Calculated properties

- magnesium sulphide (space group #136), +2% isotropic strain within the (110) plane: HSE06 hybrid DFT calculated electronic band gap 4.3 eV
- ordered CdS₀.₅Se₀.₅ (space group #8): M06-SX calculated electronic band gap 1.8 eV
- CaCu₄Tl (space group #216): HSE06 hybrid DFT calculated electronic band gap 0.0 eV
- AgAs₂In₃Se₂ (space group #115): r2SCAN0 calculated electronic band gap 1.3 eV
- CuTaTi (space group #129), under 9 GPa: GAM calculated electronic band gap 0.0 eV
- K₃Lu₃S₂Se₄ (space group #12): DFT (PBEsol) calculated electronic band gap 1.9 eV
- Br₄Rb₂Se (space group #139), -1% isotropic strain within the (110) plane: GW (G0W0@PBE) calculated electronic band gap 3.8 eV
- InTi₈ (space group #139): HSE06 hybrid DFT calculated electronic band gap 0.0 eV